First-principles data

| compound | symmetry | system | functional | remark | smallest-magnitude principal value of the ⁹¹Zr hyperfine tensor [MHz] | ⁹¹Zr hyperfine interaction tensor eigenvalue of second-largest magnitude [MHz] | A(⁹¹Zr) principal value (largest in magnitude) [MHz] |
|---|---|---|---|---|---|---|---|
| monoclinic hafnium zirconate | Pc | hydrogen-hydrogen pair (H_{i}–H_{i}), polar orthorhombic phase, Hf and Zr in alternate (001) planes, charge -1, spin 1/2, about C1 symmetry, nucleus: Zr with 7 O at 2.06 to 2.33 Å and 1 H at 2.22 Å, 3.71 Å from the atom with the most spin | hybrid DFT (HSE06) | hardly checked against measurements for such a metal; this charge is never the stable one; much of the isotropic part may be the PAW potential's error; the isotropic part is numerically unsure by about 3 MHz; the orbital term is left out, and may be large; the isotropic part lacks core polarization | -0.11 | 16.6 | 20.4 |
| monoclinic zirconium(IV) oxide | - | oxygen-site vacancy (V_{O}), charge +1, spin 1/2, on the O site with 3 Zr at a mean 2.09 Å, about C1 symmetry, nucleus: Zr with 6 O at 2.04 to 2.26 Å, with the most spin | hybrid DFT (HSE06) | hardly checked against measurements for such a metal; much of the isotropic part may be the PAW potential's error; the isotropic part is numerically unsure by about 3 MHz; the orbital term is left out, and may be large; the isotropic part lacks core polarization | -57.0 | -64.5 | -101 |
| ZrSiO4 | I41/amd | vacancy of O, charge -1, spin 1/2, about Cs symmetry, nucleus: Zr with 7 O at 2.21 to 2.37 Å, with the most spin | hybrid DFT (HSE06) | hardly checked against measurements for such a metal; much of the isotropic part may be the PAW potential's error; the isotropic part is numerically unsure by about 3 MHz; the orbital term is left out, and may be large; the isotropic part lacks core polarization | 113 | 114 | 184 |